With DFT (r2SCAN), we obtain for Mg2Zn3S4Se in #119 a lattice constant a of 3.916 Å, a lattice constant c of 27.90 Å, a density of 3.509 g/cm³ and a mean distance to the nearest neighbour of 2.388 Å. Calculations on RbAg3Te2 (rubidium silver telluride) in #164 with DFT (r2SCAN) yield a lattice constant a of 5.915 Å, a lattice constant c of 7.244 Å, a density of 5.025 g/cm³, a mean distance to the nearest neighbour of 2.859 Å, a shortest distance from Rb to its first shell of neighbours of 3.753 Å and a longest distance from Rb to its first shell of neighbours of 3.753 Å. Calculations on Li6YLuAs4 (lithium yttrium lutetium arsenide) in #12 with DFT (r2SCAN) yield a lattice constant a of 15.29 Å, a lattice constant b of 4.202 Å, a lattice constant c of 7.273 Å, a density of 4.888 g/cm³, a mean distance to the nearest neighbour of 2.601 Å and a β of the conventional cell of 118.4 °. Calculations on the Ir-Ni-Cu-Al compound IrNiCuAl3 in #99 with DFT (r2SCAN) yield a lattice constant a of 2.944 Å, a lattice constant c of 8.784 Å, a density of 8.622 g/cm³ and a mean distance to the nearest neighbour of 2.529 Å.